Simulation summary

## rhodium (Rh) (space group Fm-3m, no. 225), (111) cleavage through a layer of substitutional Mn on Rh sites, Mn coverage 4.0 atoms nm⁻² or 1 per 4 primitive 1×1 cells, no net cell charge, cleavage through a 2.19 Å interlayer gap, Mn on the relaxed free surface after separation
r²SCAN results
remark: r2SCAN probably overstates the clean faces' magnetism
net Bader charge of manganese: 0.85 e
shortest Mn-Rh interatomic distance: 2.69 Å
height of manganese relative to the outermost substrate atom: 0.13 Å
local magnetic moment on Mn: 3.95 Bohr magnetons